Simulation summary

| Formula | Space group | System | Method | Result |
|---|---|---|---|---|
| monoclinic ZnPS3 | C2/m | - | PET-MAD-S 1.6+D3(BJ) (machine-learned potential) | V/N 20 Å^3/atom |
| tetragonal V8Pd | I4/mmm | external pressure of 3 GPa | BLYP | calculated band gap E_g 0.0 eV |